| crystal | symmetry | case | functional | remark | result |
|---|---|---|---|---|---|
| Rh2YLaAs2 | No. 25 | superlattice with a 2 + 2 repeat | DFT-PBEsol | - | N(E) within ~0.4 eV of E_F 0.568 states/eV per atom |
| WGeSi | No. 107 | - | DFT-PBEsol | - | N(E) within ~0.4 eV of E_F 0.186 states/eV per atom |
| PtNiCo2Si4 | No. 25 | superlattice with a 1 + 1 repeat | DFT-PBEsol | doubtful | N(E) within ~0.4 eV of E_F 0.449 states/eV per atom |
| Sc2Ag4MgAl | P4/mmm | 1 + 1 superlattice | r2SCAN+rVV10 | - | N(E) within ~0.4 eV of E_F 0.472 states/eV per atom |
| TiNbRu4Al2 | P4/mmm | 1 + 1 superlattice | DFT-PBE | doubtful: the average over energy may be far from the value at the Fermi level itself, and can even change the other way | N(E) within ~0.4 eV of E_F 0.383 states/eV per atom |
| ZrHfS2SeTe | No. 6 | superlattice with a 2 + 2 repeat | r2SCAN+D3(BJ) | - | N(E) within ~0.4 eV of E_F 0.162 states/eV per atom |
| Co2PtIrSi4 | No. 6 | superlattice with a 2 + 2 repeat | DFT (r2SCAN) | - | N(E) within ~0.4 eV of E_F 0.288 states/eV per atom |
| VMoTe2Se2 | No. 156 | - | rev-vdW-DF2 | - | N(E) within ~0.4 eV of E_F 0.362 states/eV per atom; spin polarization ratio near the Fermi energy -21.45 %; maximum site-projected spin moment 0.780 μB |
| IrAlMo6 | No. 200 | superlattice with a 1 + 1 repeat | DFT-PBE | doubtful | N(E) within ~0.4 eV of E_F 0.850 states/eV per atom |
| Nb5TaN6 | No. 189 | - | DFT-PBEsol | - | N(E) within ~0.4 eV of E_F 0.202 states/eV per atom |
| Al4NiRhRu2 | No. 25 | - | DFT (r2SCAN) | - | N(E) within ~0.4 eV of E_F 0.266 states/eV per atom |
| PdPtTe4 | No. 10 | - | AM05 | - | N(E) within ~0.4 eV of E_F 0.438 states/eV per atom |
| HfMoV2O8 | C222 | 2 + 2 superlattice | DFT-PBEsol | - | N(E) within ~0.4 eV of E_F 0.552 states/eV per atom; spin polarization ratio near the Fermi energy 77.44 %; maximum site-projected spin moment 1.547 μB |
| cubic BaPbO3 | Pm-3m | - | DFT (r2SCAN) | doubtful | N(E) within ~0.4 eV of E_F 0.096 states/eV per atom |
| Hf2CN | No. 129 | superlattice with a 4 + 4 repeat | DFT-PBE | - | N(E) within ~0.4 eV of E_F 0.198 states/eV per atom |
| germanium(IV) selenide (GeSe2) | No. 164 | - | r2SCAN+rVV10 | doubtful | N(E) within ~0.4 eV of E_F 0.216 states/eV per atom |